Calculated properties

Calculations on Y4Sc3 [I4/mmm] with DFT-PBEsol yield a unit-cell parameter a of 3.419 Å, a c-axis lattice parameter of 33.11 Å, a D<sub>calc</sub> of 4.209 g/cm^3 and an average nearest-neighbor distance of 3.312 Å.
With DFT (r2SCAN), we obtain for V<sub>3</sub>Nb<sub>7</sub> [C2/m, no. 12] an average V-site bond length (8 nearest neighbors) of 2.778 Å.
Calculations on Pb2CdBr6 [P-31m] with r2SCAN+rVV10 yield a formation energy of -1.2 eV atom⁻¹.
With HLE17, we obtain for CsKInBi [R3m, no. 160] a m<sub>h</sub>* (harmonic average over directions) of 0.796 m₀.
With DFT-PBEsol, we obtain for MnCu<sub>5</sub>As [P4/mmm, no. 123] a total magnetic moment per atom of 0.6 μ_B/atom.
Calculations on Al<sub>2</sub>Si<sub>2</sub>O<sub>7</sub> [Fd-3m, no. 227] (using the Sc<sub>2</sub>Si<sub>2</sub>O<sub>7</sub> cell parameters) with rSCAN yield a computed minimum direct energy gap of 4.129 eV.
With HSE06+D3, we obtain for AlBiSe [P21/m] a unit-cell parameter a of 6.349 Å, a lattice constant b of 3.967 Å, a c-axis lattice parameter of 7.509 Å, a D<sub>calc</sub> of 5.736 g/cm^3, an average nearest-neighbor distance of 2.535 Å and an interaxial angle β in the conventional cell of 105.4 deg.
With hybrid DFT (HSE06), we obtain for LiLu<sub>2</sub>OsO<sub>6</sub> [P2<sub>1</sub>/c, no. 14] (using the LiLa<sub>2</sub>OsO<sub>6</sub> cell parameters) a maximum site-projected spin moment of 2.245 μB.
Calculations on KHCl<sub>2</sub> [I4/mcm, no. 140] with TM yield a conduction-band effective mass of 0.42 m₀.
With DFT-PBEsol, we obtain for MgZr2Mo [P4/mmm] (+0.75% uniaxial strain along [001]) an electronic density of states near the Fermi level (within about 0.2 eV) of 0.954 states/eV per atom, an average electron speed at the Fermi level of 3.233 10⁵ m/s, a strain energy E<sub>s</sub> of 0.206 meV/atom and a uniaxial tensile stress (negative in compression) of 0.372 GPa.
With DD-RSH-CAM, we obtain for C<sub>13</sub>H<sub>11</sub>Br<sub>2</sub>N<sub>2</sub>Sb [Cm, no. 8] (at a pressure of 8 GPa) a computed VBM–CBM gap of 3.4 eV.
Calculations on Ti2Co3NiSi4 [C222] with MS1 (remark: doubtful: it includes the strain energy of another functional's geometry) yield a formation energy of -0.5 eV atom⁻¹.
With PET-OMat-S (machine-learned potential), we obtain for NbMo<sub>4</sub>Co [F-43m, no. 216] (using the NbFe<sub>4</sub>Co cell parameters) an incompressibility of 586 GPa.
Calculations on BaGe<sub>3</sub>Te<sub>4</sub> [Pm, no. 6] with PET-OMat-S (machine-learned potential) yield a modulus of rigidity (Hill average) of 13.09 GPa, a Young's modulus E in the Hill approximation of 33.90 GPa, a Voigt-Reuss-Hill Poisson ratio ν<sub>VRH</sub> of 0.295, a longitudinal wave velocity of the polycrystalline aggregate of 2.861 km/s, a polycrystalline transverse sound velocity of 1.542 km/s and a θ<sub>D</sub>^el of 160.3 K.
Calculations on Co<sub>8</sub>NiPt [P3m1, no. 156] with PET-OMat-S (machine-learned potential) yield a C<sub>44</sub> of 77.82 GPa, a Voigt-Reuss-Hill Poisson ratio ν<sub>VRH</sub> of 0.271, a longitudinal wave velocity of the polycrystalline aggregate of 5.379 km/s, a polycrystalline transverse sound velocity of 3.016 km/s and a θ<sub>D</sub>^el of 442.7 K.
With vdW-DF2, we obtain for CdClI [C2/m, no. 12] a conduction-band effective mass of 0.28 m₀.
With rev-vdW-DF2, we obtain for manganese disulfide [P6<sub>3</sub>mc, no. 186] (magnetic configuration: parallel) a unit-cell parameter a of 3.299 Å, a c-axis lattice parameter of 11.07 Å, a D<sub>calc</sub> of 3.791 g/cm^3 and an average nearest-neighbor distance of 2.322 Å. Experiment gives MnS2 (hauerite, Pa-3) a density of 3.5 g/cm³.
Calculations on FePdNi [P-6m2, no. 187] with DFT-PBEsol yield a total magnetic moment per atom of 1.3 μ_B/atom.
Calculations on HfMo2Se4Te2 [Cm] with rVV10 yield a formation energy of -0.6 eV atom⁻¹.
Calculations on kyanite (Al<sub>2</sub>SiO<sub>5</sub>) (ε<sub>biax</sub> = -3.6% in the (100) plane, all other strains zero) with hybrid DFT (HSE06) yield a computed VBM–CBM gap of 8.4 eV. Experiment gives unstrained Al2SiO5 (kyanite, P-1) a band gap of 9.4 eV (300 K, normal-incidence specular reflectance).
With HSE06+BSE, we obtain for cotunnite hafnia [Pnma, no. 62] a refractive index n at 589 nm with electron-hole interaction of 2.347. Experimentally, HfO2 (phase not stated) has a refractive index of 1.95 (infrared).
With MS-PBEl, we obtain for C<sub>8</sub>H<sub>6</sub>I<sub>2</sub>N<sub>2</sub> [Pca2<sub>1</sub>, no. 29] a conduction-band effective mass of 1.58 m₀.
With DFT (r2SCAN), we obtain for Pb<sub>2</sub>SnHg<sub>2</sub>Te<sub>5</sub> [R3m, no. 160] an electronic density of states near the Fermi level (within about 0.2 eV) of 0.216 states/eV per atom.
With DFT-PBEsol, we obtain for MgHgBeS<sub>3</sub> [P3m1, no. 156] a m<sub>h</sub>* (harmonic average over directions) of 0.440 m₀, a modulus of rigidity (Hill average) of 17.60 GPa, a Young's modulus E in the Hill approximation of 48.42 GPa, a C<sub>11</sub> of 83.43 GPa and a C<sub>12</sub> of 46.81 GPa.